Calculated properties

Ru₂ZrBa₃O₉ (space group P6₃/mmc, #194), chlorine-for-oxygen substitution (next to 2 Ru), 1 in every 18 substituted by DFT-HSE06 (remark: doubtful: the cells may differ in a second way, such as a distortion that only some of them made, so their differences needn't come from the stated change) → substitution energy E_sub 1.03 eV